compound  symmetry  case  method  remark  result
CaSeO4  I41/a  -  PBEsol+D3(BJ)  -  effective mass of electrons 0.55 m0
MnNi2In3  P4/mmm  at 1.5 GPa  DFT (PBEsol)  -  cell parameter a 3.048 Å; unit-cell parameter c 9.879 Å; density 9.353 g/cm3; average nearest-neighbour interatomic distance 2.692 Å; shortest center-to-vertex distance in the In coordination polyhedron 2.669 Å; longest In–neighbour distance in the first coordination sphere 3.164 Å
Al2V3Mo2  C2/m  on the lattice of Hf2V3Mo2  r2SCAN meta-GGA  -  average nearest-neighbour interatomic distance 2.666 Å; average nearest-neighbor distance at the 14-coordinate Al site 2.935 Å
Fe7Ni  Pmmm  -  r2SCAN meta-GGA  -  K0 181 GPa
PbHg4Se5  I-4m2  -  M05-2X  -  calculated minimum vertical band gap 2.525 eV
Rb2Ag2HfSe4  C222  -  HSE06 hybrid DFT  -  lowest photon energy hν with α ≥ 10 μm⁻¹ 3.750 eV; reflectivity at 589 nm 15.24 %; n(589 nm) 2.281; optical extinction coefficient at a wavelength of 589 nm 0.000; n(193 nm) 1.872; optical extinction coefficient at a wavelength of 193 nm 1.039
Na4SrCS  P-6m2  -  PBEsol+D3(BJ)+SOC  -  density of states N(E) averaged over approximately EF ± 0.2 eV 0.223 states/eV per atom
caesium diuranate  C2/m  +0.75% biaxial strain in the (001) plane  r2SCAN+D3(BJ)  -  calculated VBM–CBM gap 1.93 eV
LuNbN2  P6_3/mmc  -  r2SCAN meta-GGA  -  elastic constant C13 128.9 GPa; elastic constant C33 546.5 GPa; elastic constant C44 187.9 GPa; Poisson's ratio νH in the Hill approximation 0.212; speed of sound (longitudinal, polycrystalline) 6.954 km s⁻¹; speed of sound (shear waves, polycrystal) 4.202 km s⁻¹
MnCoNi6  Pmm2  -  TPSS  -  density of states N(E) averaged over approximately EF ± 0.2 eV 1.106 states/eV per atom; DOS spin polarization near EF -60.93 %; maximum site-projected spin moment 3.187 Bohr magnetons
W2Nb2C3  C2/m  -  PET-MAD-S 1.6 (machine-learned potential)  -  average volume per atom 11.8 Å³/atom
MnIrBi3  Cmmm  -  r2SCAN meta-GGA  -  average volume per atom 26.0 Å³/atom
WTaMoNi5  Cm  -  PET-OMat-S (machine-learned potential)  -  K0 225 GPa
MgLu3Rh3Zn2  Amm2  -  SCAN+rVV10  doubtful: it includes the strain energy of another functional's geometry  formation energy -0.77 eV/atom
MoPt2Se6  C2/m  -  HLE17  -  magnetic moment per atom 0.23 μ_B/atom
Cd3Hg5O8  P1  at 6 GPa  r2SCAN+D3(BJ)  -  cell parameter a 5.970 Å; length of lattice vector b 5.999 Å; unit-cell parameter c 6.658 Å; density 11.05 g/cm3; average nearest-neighbour interatomic distance 2.124 Å; shortest center-to-vertex distance in the Cd coordination polyhedron 2.261 Å